## step NH3* + F* → NH2* + HF* on the Si-terminated (111) facet of the C54 phase of TiSi2
harmonic transition-state theory on optB88-vdW//rev-vdW-DF2 results
remark: the same calculation in rev-vdW-DF2 missed its lab check on barriers
log10 of the forward rate constant in s⁻¹ at 200 °C, per site at unit coverages: 3.1
log10 of the forward rate constant in s⁻¹ at 300 °C, per site at unit coverages: 4.8
log10 of the forward rate constant in s⁻¹ at 400 °C, per site at unit coverages: 5.9
log10(k_rev/s⁻¹) at 300 °C, per site at unit coverages: 11.0

## MoSi2 (space group No. 139), suspended (110)-oriented film, 1.81 nm in thickness,, 8-atomic-layer slab, ordered H adsorption on the top side at a coverage of 5.6 × 10¹⁴ atoms/cm²
r²SCAN results
relaxed interlayer distance between layers 1 and 2 from the top: 2.255 Å
relaxed interlayer distance between layers 2 and 3 from the top: 2.274 Å
relaxed interlayer distance between layers 3 and 4 from the top: 2.265 Å

## 4H-SiC, H interstitial next to Ge substituting for Si, 4H polytype, charge 0, spin 1/2, on the quasi-cubic site of Si, about Cs symmetry, nucleus: C with 4 Si at 1.88 to 1.90 Å, 2.3 Å from the atom with the most spin
HSE results
remark: this charge is never the stable one
A_iso(¹³C): 17.2 MHz
¹³C anisotropic hyperfine parameter b (A∥ = a + 2b): 4.70 MHz
∫(ρ↑ − ρ↓) dV over the atom's Voronoi cell: 0.041 electrons
atomic s spin population ρ_s (PAW sphere): 0.003 electrons
atomic p spin population ρ_p (PAW sphere): 0.022 electrons

## pristine m-HfO2(001), ordered monolayer of the thiol C10H5F17S (R-SH → RS* + H*, R = 1H,1H,2H,2H-perfluorodecyl, H* on a surface anion), molecular coverage 3.79 nm⁻², 1 per periodic cell
rev-vdW-DF2 results
remark: this kind of calculation missed its lab check; such tilts were far too large
chain tilt angle from the surface normal: 21 degrees

## gaseous GaH(AsH3)⁻, doublet, anion of: (arsine)hydridogallium
ωB97X-D3(BJ) results
distance from the gallium centre to a ligand hydrogen atom: 1.708 Å
Ga-As internuclear distance: 2.665 Å
As-Ga-H bond angle: 81 degrees

## gas-phase ion-pair formation e⁻ + SiEt2Cl → SiEt2⁺ + Cl⁻ + e⁻
B2GP-PLYP-D3(BJ)//ωB97X-D3(BJ) results
remark: not checked against measurements
0 K thermochemical limit for the reaction: 7.79 eV

## TS1 for Si-O cleavage of Si(OSiH3)(OH)2-OH (SiO2 cluster model) by HF + H3O⁺ in aqueous solution, 3 further explicit waters, etchant at 1 mol/L, its parts already together, associative path; at this point: Si-F forms and 3 H transfers
ωB97M-V/SMD//B3LYP-D4 results
Si-O Wiberg bond order (bond to the leaving group): 0.61
intrinsic atomic orbital (IAO) charge on the Si center: 1.92 e
IAO charge q(O) of the leaving atom: -0.85 e
Wiberg bond index of the forming Si–F bond: 0.20

## cyclo[CH(SiH3)CHCHCHCH] adsorbed on Si-terminated CoSi2(111)
RPBE//rev-vdW-DF2 results
remark: the same calculation in rev-vdW-DF2 missed its lab check
adsorption energy, with more negative values meaning stronger binding: 0.42 eV
formation energy E_f with respect to gaseous SiH4, CH4 and H2: 7.09 eV

## hydroxylated α-cristobalite SiO2(101) (single silanols, 4.9 OH/nm²), cell's unreacted O-H bonds (3, held in place) around the step O-H* + SiMe3Cl → O-SiMe2Cl* + CH4, cell area 1.6 nm²
PBEsol Born charges results
remark: not checked against measurements; the product may have lower forms; rough, from few k-points
sum of the infrared intensities of their stretching vibrations after the step, for light polarized along the surface normal: 27 km/mol

## polar orthorhombic (Pca21) HfO2 with Al on 6.25% of the cation sites and compensating vacancies on 1.56% of the O sites, clamped to the polar phase's (001) plane at -1% biaxial strain, in its own lowest orientation, one quasi-random Hf30Al2O63 cell
HSE06 on r2SCAN+rVV10 geometries results
remark: not checked against measurements
computed electronic band gap (counting any defect levels): 5.5 eV

## gaseous PtCl3, name: platinum trichloride
binary-encounter-Bethe (BEB) theory on Hartree-Fock orbitals with an ωB97M-V threshold results
remark: not checked against measurements; Hartree-Fock's electronic state may differ from DFT's
σ_max (total electron-impact ionization): 13.5 Å²
peak position of the electron-impact ionization cross section: 76 eV

## amorphous Si3N4 with surface densities of 4.3 NH2 and 4.3 NH per nm², WOCl4 adsorbed, 1.16 nm² supercell
HSE06-D3(BJ)//r2SCAN+rVV10 results
remark: not checked against measurements; includes a surface proton's move; one patch of a glass that a learned potential made; the slab has a lower form
molecular adsorption energy (negative if bound): -2.28 eV

## stack of amorphous HfO2 and amorphous SiO2 between TiN(001) electrodes with 1.7 more O per nm², interface 1 (with the amorphous HfO2)
HSE results
remark: one small model of the interface; this method failed its lab check
oxide conduction band minimum relative to the Fermi level: 1.38 eV

## Si-N bond breaking by HF(aq) in SiCN modeled as a Si(OH)3-NHSi(CH3)3 cluster, explicit solvation by 3 further H2O, 1 mol dm⁻³ etchant, by an associative mechanism
ωB97M-V/C-PCM//B3LYP-D4 results
remark: this method missed its lab check; ωB97M-V's Si-N barriers are far below those from measured etch rates
effective activation Gibbs energy at 25 °C (maximum rise above the lowest preceding minimum, reactants included): 27.2 kJ/mol
log10 of the reaction rate per bond in 1/s from the Eyring equation at 25 °C with 1 M etchant: 8.0

## rearranged form of amorphous Al2O3 with OH, after adsorbing 7.2 HCl per nm², removal of one surface atom as AlCl3(g), 1.11 nm² cell
HSE06//r2SCAN+rVV10 results
remark: not checked against measurements; a rebuilt layer, which a real surface needn't reach; an upper bound; one patch of a glass that a learned potential made
energy cost of removal at the easiest site found, with any ligands abstracted from the surface: 1.72 eV

## alpha-AlF3 (01-12), 5-fold coordinated site, reaction Al(NMe3)2* + 3 F* → Al vacancy + AlF3(NMe3)2(g) at a top Al atom (originally bonded to 5 F), 1.92 nm² surface cell
r2SCAN+rVV10 results
remark: not checked against measurements; a state may be metastable
energy cost of releasing the etch product from the surface into the gas phase: 3.05 eV

## Si–O bond cleavage in SiF3-OAs(OH)2 (a cluster model of As-doped oxide) by HF2⁻ in aqueous solution, explicit solvation by 3 further H2O, 1 mol dm⁻³ etchant, by an associative mechanism
r2SCAN-D4/SMD//B3LYP-D4 results
remark: this method missed its lab check; in ωB97M-V/SMD it lies below a neighboring minimum, so is no barrier from that side
G_rel of the fifth TS (3 H transfers) at 25 °C, referenced to the free reactants: -39.0 kJ/mol

## neutral complex [Ce(OH)4(H2O)2] in water, six-coordinate octahedral, total spin 0
B3LYP-D4/C-PCM with 12 explicit outer waters results
mean bond length ⟨Ce–OH⟩: 2.192 Å
mean Ce–O(H2O) bond length: 2.610 Å
average number of HBs donated to the outer solvating waters: 7.5
mean number of HOH···solute hydrogen bonds from the outer waters: 5

## Hf substituting for one Cu atom at a depth of 1.2 Å in Cu(110)
RPBE on rescaled rev-vdW-DF2 geometries results
remark: the same calculation in rev-vdW-DF2 missed its lab check on pure metals
reaction energy ΔE for host + Hf(s) → Hf-substituted host + Cu(s): 0.11 eV
ΔE_seg (this site minus the equivalent site at 3.7 Å depth): -0.21 eV

## a-SiN:H ([H] = 20 at.%, cell composition Si44N62H26), reaction Si-H + HBr → Si-Br + H2 of one molecule with one Si-H bond, minimum from a search over such bonds
rev-vdW-DF2 on r2SCAN+rVV10 geometries results
remark: barely checked against measurements; the glass is a bond-switching model; probably about 0.2 eV too low, to judge by coupled cluster on molecules; the molecule may have easier ways to react
E(TS) − E(free molecule) − E(empty glass): 0.74 eV

## rock salt AlN with Be on 4.17% of the cation sites and O on 4.17% of the anion sites, stress-free, one quasi-random Al46Be2N46O2 cell
r2SCAN+rVV10 results
remark: not checked against measurements
unit-cell edge length a: 4.027 Å

## polar orthorhombic (Pca21) Hf0.5Zr0.5O2 with Al on 12.5% of the cation sites and Ta on 12.5% of the cation sites, stress-free, one quasi-random Hf12Zr12Al4Ta4O64 cell, uniform polarization reversal with oxygen crossing the cation planes, through Pbcm
HSE06 on r2SCAN+rVV10 geometries results
computed electronic band gap (at the transition state): 4.9 eV

## amorphous 1:1:4 indium-gallium-zinc oxide, O atom (bonded to 1 In, 1 Ga and 2 Zn; 3.97 Å from the defect) at interstitial H (charge +1; as a hydroxyl; nearest metals Ga at 2.5 Å, Zn at 2.5 Å, Zn at 2.5 Å, Zn at 2.6 Å and Zn at 2.9 Å)
r²SCAN results
remark: such values missed their lab check; a learned potential made the glass
C_Q (e²qQ/h) of ¹⁷O: -2.39 MHz
quadrupolar asymmetry parameter η_Q: 0.61

## 1 ML H(fcc)/Co(0001), H2 adsorbed, 0.84 nm² supercell
transition-state theory on rev-vdW-DF2//r2SCAN+rVV10 results
remark: not checked against measurements
150 °C rate constant for desorption as the intact molecule, as log10(k/s⁻¹): 11.8
250 °C rate constant for desorption as the intact molecule, as log10(k/s⁻¹): 11.7
350 °C rate constant for desorption as the intact molecule, as log10(k/s⁻¹): 11.6
450 °C rate constant for desorption as the intact molecule, as log10(k/s⁻¹): 11.5